First-principles data

| crystal | symmetry | case | functional | theoretical band gap [eV] |
|---|---|---|---|---|
| Ga3Al2AsNP3 | C2221 | +1% biaxial strain in the (001) plane | HSE06 | 1.9 |